According to DD-PBE0 on HSE06 geometries, Mn_Ga in ZnGaInO4 (space group P2/m) (Ga and Zn ordered in rows, charge -1, spin 5/2, about Cs symmetry, nucleus: O with 1 Ga at 1.84 Å, 2 Zn at 1.94 to 2.19 Å and 1 Mn at 2.07 Å, 2.07 Å from the atom with the most spin, mean of 2 alike) has a Fermi contact hyperfine coupling a_iso of ¹⁷O of -7.64 MHz, an A_dip(¹⁷O) (A∥ = A_iso + 2A_dip) of -0.81 MHz, a ¹⁷O C_Q of -3.51 MHz and a net unpaired spin inside the atomic Voronoi polyhedron of 0.066 electrons.